Compound  Case  Theory  Remark  Reaction energy ΔE for taking up the ligand [eV]
(11-20) surface of α-AlF3  reaction Al* + F* + HI(g) → AlI* + HF(g) at a top Al atom (originally bonded to 5 F), A = 1.39 nm² per surface cell  rev-vdW-DF2//r2SCAN+rVV10  not checked against measurements  0.38